C12H12Cl4CuN2 in P-1, No. 2 by r2SCAN+rVV10 -> CBM effective mass 8.60 m_0
C13H16O4 in P-1, No. 2 by r2SCAN+rVV10 -> CBM effective mass 14.00 m_0
magnesium zinc sulfide (Mg2ZnS3) in Cc, No. 9 by r2SCAN -> CBM effective mass 0.27 m_0
SrCa(SO4)2 in P-3m1, No. 164 by r2SCAN -> CBM effective mass 0.72 m_0
MgMn2(PO4)2 in P1, No. 1 by r2SCAN+U -> CBM effective mass 0.53 m_0
rubidium promethium samarium sulfide (Rb3Pm2SmS6) in C2/m, No. 12 by r2SCAN+rVV10 -> CBM effective mass 0.55 m_0
GdWO4Br in P-1, No. 2 by r2SCAN -> CBM effective mass 3.30 m_0
cesium strontium copper chloride (Cs2SrCuCl6) in I4/mmm, No. 139 by r2SCAN+rVV10 -> CBM effective mass 18.00 m_0
barium scandium aluminum telluride (Ba2ScAlTe5) in Cmc21, No. 36 by r2SCAN+rVV10 -> CBM effective mass 0.56 m_0
Cs2SeOF4 in Cmcm, No. 63 by r2SCAN -> CBM effective mass 2.30 m_0
CaBiGaO5 in C2/c by r2SCAN -> CBM effective mass 0.40 m_0
CuAlGeS4 in I-4 by r2SCAN -> CBM effective mass 0.55 m_0
half-Heusler VCoSn in F-43m by r2SCAN -> CBM effective mass 0.59 m_0
CaMoO3 in P-1 by r2SCAN+U -> CBM effective mass 1.90 m_0
Ba3GaSe4Cl in Pnma, No. 62 by r2SCAN+rVV10 -> CBM effective mass 0.78 m_0
InGeF3 in Cm, No. 8 by r2SCAN+rVV10 -> CBM effective mass 0.94 m_0